| formula | symmetry | method | remark | formation enthalpy [eV atom⁻¹] |
|---|---|---|---|---|
| orthorhombic Ba₃S | Cmme | r²SCAN+D3(BJ) | - | -1.05 |
| monoclinic Cu₂GeHgSeTe₃ | Cm | hybrid DFT (HSE06) | doubtful: it includes the strain energy of another functional's geometry | -0.25 |
| orthorhombic AlCu₂Fe₄Hf₄In₃Rh₂ | Fmm2 | DFT-PBEsol | not the ground state | -0.32 |
| CdHg4Te5 | I-4 | PET-OMAD-S (machine-learned potential) | - | -0.18 |